## AsCs2F6Rb (Fm-3m)
r2SCAN results
volume: 21.0 Å³ per atom

## La4PtSeTe2 (Imma)
r2SCAN results
volume: 31.7 Å³ per atom

## Ag4Ba3Sn2 (C2/m)
PET-OMat-S (machine-learned potential) results
volume: 32.5 Å³ per atom

## PPdS (Pbcn)
r²SCAN+rVV10 results
volume: 18.1 Å³ per atom

## CCr2O (Cmcm)
SevenNet-l3i5 (machine-learned potential) results
volume: 10.4 Å³ per atom

## Au5LuY2 (Amm2)
PBEsol results
volume: 21.1 Å³ per atom

## CN2NbTa2 (P3m1)
PET-OMat-S (machine-learned potential) results
volume: 11.2 Å³ per atom

## Ba3O6Sc2 (I4/mmm)
SevenNet-0 (machine-learned potential) results
volume: 17.3 Å³ per atom

## B2CoFe3 (Fmm2)
MACE-MPA-0 (machine-learned potential) results
volume: 8.9 Å³ per atom

## Co8InMn4Zn3 (Pm-3m)
LDA results
volume: 11.0 Å³ per atom

## SrCa3Rh (P-1)
r2SCAN results
volume: 36.0 Å³ per atom

## Pt2S3Se (P2/m)
HSE06+D3 results
volume: 19.3 Å³ per atom